Simulation summary

compound, case, method, work function Φ [eV]
ScGaAl, "film with its surfaces parallel to the (001) planes, film thickness ~8 Å, plane indexed on the ordered lattice, Cd replacing the outermost Ga atoms", mBEEF, 3.8